Calculated properties

Ti3NbCo4 (space group #166)
functional: r²SCAN
magnetic moment per atom: 0.60 μB per atom

LaYCu4Si4 (space group Cmmm)
functional: optB88-vdW
density of states within about 0.2 eV of the Fermi energy: 0.255 states/eV per atom

KLa2NbO6 (space group #146)
functional: r²SCAN
average volume per atom: 16.2 A^3/atom

BiSeBr (space group #156)
functional: r2SCAN+rVV10
E_f: -0.73 eV atom⁻¹

Fe7Ge (space group #139)
functional: HSE06
remark: doubtful: it includes the strain energy of another functional's geometry
E_f: -0.02 eV atom⁻¹

Hf3Mo2Se9Te (space group #156), at 2 GPa
functional: r2SCAN+rVV10
lattice parameter a: 3.594 Å
c-axis length: 30.26 Å
theoretical density: 7.681 g cm⁻³
mean nearest-neighbor separation: 2.618 Å
shortest Te–neighbor distance in the first coordination shell: 2.755 Å
maximum distance from Te to its first-shell neighbors: 2.755 Å

WCrSi4C6 (space group #156)
functional: vdW-DF2
remark: doubtful: it includes the strain energy of another functional's geometry
E_f: 0.05 eV atom⁻¹

CoAu5 (space group P4/mmm)
functional: MACE-MPA-0 (machine-learned potential)
lowest optical phonon frequency at Γ (imaginary shown as negative): 35.78 cm-1

Sn4Cd2STe5 (space group P3m1)
functional: LDA
density of states within about 0.4 eV of the Fermi energy: 0.200 states/eV per atom

Rh8Ge (space group #139)
functional: HISS
computed energy band gap: 0.00 eV

Co2Ag3Ir3 (space group #38), on the lattice of Co2Ag3Cu3
functional: PBEsol+DMFT
largest screened d-shell local moment in the paramagnetic phase: 0.645 μ_B
largest unscreened (instantaneous) d-shell local moment: 1.595 μ_B
m*/m_band: 1.508

Ru2Pt2Ni5 (space group #12)
functional: MACE-MPA-0 (machine-learned potential)
average volume per atom: 12.8 A^3/atom

Te2Se (space group #186), +1.5% uniaxial strain along [0001]
functional: MACE-MPA-0+D3(BJ) (machine-learned potential)
remark: doubtful: it relaxed to a cell whose proportions differ from the given one's by over 8%
energy relative to the unstrained structure: 0.370 meV/atom
uniaxial stress (+ tensile, − compressive): 0.300 GPa

BaCuAg2In (space group #107), +1.5% uniaxial strain along [001]
functional: PET-OMat-S (machine-learned potential)
average volume per atom: 25.1 A^3/atom

CrPd9Ag2 (space group #123), spins alternating (100) planes
functional: r²SCAN
density of states within about 0.4 eV of the Fermi energy: 1.057 states/eV per atom
highest spin magnetic moment among all atomic sites: 3.426 μ_B
energy referenced to the state obtained from a ferromagnetic (FM) initial guess: -30.42 meV per Cr atom

LiMnSbO (space group #51)
functional: HSE06
magnetic moment per atom: 0.00 μB per atom